Calculated properties

When cubic Pb6GeO8 (F-43m) (bands: hse06, direction: fastest, kelvin: 300, field: 100, length: 50) is calculated with ensemble Monte Carlo (on r²SCAN's valleys corrected by HSE06) (remark: with imaginary phonons left out), the peak drift velocity v_p of electrons is 0.95 10⁷ cm/s, the applied field needed to bring electrons to 90% of their highest drift velocity is 280 kV/cm, the electron drift velocity v_d at E = 100 kV/cm is 0.51 10⁷ cm/s, the average energy per electron in an electric field of 100 kV/cm is 0.055 eV, the average electron velocity over the first 50 nm at 100 kV/cm is 0.50 10⁷ cm/s and the electron drift mobility in the field direction from Monte Carlo simulation is 66 cm2/V·s.